r2SCAN meta-GGA gives AlBeCu7Pt16Lu7 (space group Imm2, orthorhombic) a volume of 15.7 Å³ per atom.
r2SCAN meta-GGA gives the Pt-Be compound PtBe3 (space group I4/mmm, tetragonal) a volume of 9.9 Å³ per atom.